First-principles data

UHg2 [#191]; LDA; near-Fermi-level density of states (DOS, window half-width ≈ 0.2 eV): 1.771 states/eV per atom; mean Fermi speed: 1.781 10⁵ m/s; spin polarization ratio near the Fermi energy: 60.44 %; largest atomic spin magnetic moment: 2.402 μ_B
Hf4NbS8Te2 [#156]; r2SCAN+rVV10; cell volume per atom: 23.3 Å³ per atom
KHgBr3 [#221]; HSE06; bulk modulus: 27 GPa
Rb2AuCuSe2 [#12]; PBEsol; enthalpy of formation: -0.67 eV atom⁻¹
C6N6O3 [#4], +2.25% biaxial strain in the (001) plane; r2SCANh; theoretical band gap: 3.62 eV
Ru3Ir2Co7 [#156]; PBEsol (remark: doubtful: two programs disagree under PBEsol); net magnetization: 0.87 μ_B/atom
Tl2RhF6 [#225], -2% uniaxial strain along [110]; r2SCAN; cell volume per atom: 17.2 Å³ per atom
C4H4GaI3N2 [P-1], -3.6% biaxial strain in the (010) plane, other dimensions held; rVV10; strain energy: 5.364 meV per atom; ⟨σ∥⟩ (tension positive): -1.440 GPa
Rh3Zn2Sb [#164]; PET-OMAD-S (machine-learned potential); cell volume per atom: 14.3 Å³ per atom
Cu2NbVO6 [#146], -1.5% uniaxial strain along [0001]; r2SCAN; strain averaged over the two transverse directions: 0.332 %
Cu4CoSi2S7 [C2]; WC (remark: not the ground state; doubtful: the gap is so narrow that the bands may be crossed or inverted); theoretical band gap: 0.10 eV
Hf2WPt [#123]; rSCAN; cell volume per atom: 18.0 Å³ per atom
K2NiF4-type Ca2GeO4 [#139], +1.5% biaxial strain in the (100) plane; PBEsol; mh* (harmonic average over directions): 1.244 m_0; median optical excitation energy: 8.679 eV; strain energy: 4.741 meV per atom; ⟨σ∥⟩ (tension positive): 4.554 GPa
Ba2SnGeO6 [#123]; HSE06; theoretical band gap: 1.77 eV
Ba3CaW2O6F8 [#1]; PBEsol; enthalpy of formation: -3.20 eV atom⁻¹
Pd2Si [P-62m]; r2SCAN+rVV10; near-Fermi-level density of states (DOS, window half-width ≈ 0.2 eV): 0.198 states/eV per atom
SnSe2 [R-3m], +1% uniaxial strain along [11-20]; r2SCAN+D3(BJ); theoretical band gap: 0.49 eV; vs expt.: unstrained SnSe2 (CdI2 type (C6), P-3m1): band gap = 1.0 eV (indirect)
La2Pd4CuGa3 [#115]; PET-OMat-S (machine-learned potential) (remark: without LO-TO splitting); highest Γ-point phonon frequency: 215 1/cm
Mg6Te5Se [#12], +2.4% shear strain between [001] and [010]; LDA; theoretical direct gap Eg,dir: 0.203 eV
C15 UIr2; PBEsol+SOC (remark: doubtful); net magnetization: 0.25 μ_B/atom
PdPtSe2O6 [#2], -2% uniaxial strain along [001]; r2SCAN+rVV10; longest Pd–neighbour distance in the first coordination sphere: 2.022 Å
TiNb3Se8 [P-3m1]; rev-vdW-DF2; cell volume per atom: 21.6 Å³ per atom
C2H9N11O8 [C2/c], at 0.5 GPa; r2SCAN+D3(BJ) (remark: doubtful: two programs disagree under rVV10); mh* (harmonic average over directions): 5.722 m_0
ZrTaN2 [Pmma]; TM; cell volume per atom: 11.2 Å³ per atom